## amorphous SiO<sub>2</sub> with 4.1 OH/nm², MoF6 adsorbed on a full inhibitor layer of bis(dimethylamino)dimethylsilane (bound by SiMe2(NMe2)2 + H* → SiC4H12N* + C2H7N; 2.1 per nm²), less one molecule per cell,, A = 1.45 nm², P = 10 Pa
transition-state theory on r2SCAN+rVV10 results
remark: not checked against measurements; its electronic state is in doubt; one patch of a glass that a learned potential made; the reference layer relaxed to a lower form; the slab has a lower form; with estimated vibrations
log10 of the equilibrium fractional coverage of the molecular (non-dissociated) precursor state at 400 °C, ignoring its reactions: -8.6